| compound | symmetry | method | remark | formation energy per atom [eV per atom] |
|---|---|---|---|---|
| orthorhombic PtCr | Pmma, #51 | LDA | not the ground state; doubtful | -0.20 |
| tetragonal Au2Ta3 | I4/mmm, #139 | RPA@r2SCAN | - | -0.17 |
| trigonal GaPdNb6 | P3, #143 | PBEsol | - | -0.22 |
| triclinic PbSnZn2As2Sb2 | P1, #1 | vdW-DF3-opt2 | doubtful: it includes the strain energy of another functional's geometry | 0.01 |
| SrSnS3 | Pm-3m | HSE06 | - | -0.85 |
| rhombohedral AlIn4AsSb4 | R3m, #160 | PBEsol | - | -0.10 |
| orthorhombic Hg4SnSeTe4 | Imm2, #44 | PET-OMat-S (machine-learned potential) | - | -0.16 |
| Zn3FeS4 | I-42m | PBEsol | - | -0.64 |